First-principles data

Fe2Al (P-3m1); r²SCAN+SOC; net moment 1.60 μB/atom